Calculated properties

We ran PBEsol on HSE06 geometries on a missing zinc atom in wurtzite zinc(II) oxide (charge -1, spin 1/2, about Cs symmetry, nucleus: Zn with 4 O at 1.96 to 1.99 Å, 3.55 Å from the atom with the most spin, mean of 2 alike) (remark: the isotropic part lacks core polarization) and found that its isotropic part of the zinc-67 hyperfine coupling is -1.95 MHz and its Zn-67 anisotropic HFCC A_dip (A∥ = A_iso + 2A_dip) is -0.03 MHz.